| Compound | Symmetry | Case | Theory | Result |
|---|---|---|---|---|
| HfSc3N4 | Pm-3m | [001] axis strained uniaxially by +1.5% | MACE-MPA-0 (machine-learned potential) | energy relative to the unstrained structure 3.010 meV/atom; axial stress under uniaxial loading (tensile positive) 5.500 GPa |
| corundum-type Mg4Ta2O9 | P-3c1 | +2.4% (11-20) biaxial strain | DFT-r2SCAN | lattice strain Δd/d_0 of the (11-20) planes -1.663 % |